Computed values

## Gd3Ni3Al2Ga (Amm2)
SevenNet-0 (machine-learned potential) results
bulk modulus B: 95 GPa

## Nb2Ti3C5 (R-3m), neutral N interstitial, 40-atom cell, from the pure elements
r2SCAN+SOC results
remark: doubtful: it includes the strain energy of another functional's geometry
formation energy E_f: 3.46 eV

## Y6As2PS3 (P-1), Br substituting for S (site 2 of 2), 1 in 9
HSE06 results
ΔE_sub: 2.18 eV

## 4Hb-tantalum disulfide, antimony at the tantalum position (site 1 of 2), 1 in 12
rVV10 results
ΔE_sub: 3.79 eV

## CsO3Br (11-20) surface (R3m), 16.1 Å film
MS1 results
electron affinity: 1.58 eV

## TiPo (10-10) surface (P6_3/mmc), 6.4 Å film
LDA results
D(E) averaged from about 0.2 eV below to about 0.2 eV above EF: 1.132 states/eV per atom

## Ba3Ru2BiO9 (P-3m1), boron at the oxygen position (next to 1 Ru), 1 in 18
PBEsol results
ΔE_sub: 5.29 eV

## LaCoNiAs2 (Cmme), silicon at the arsenic position (4-fold site), 1 in 12
HSE06 results
D(E) averaged from about 0.4 eV below to about 0.4 eV above EF: 0.372 states/eV per atom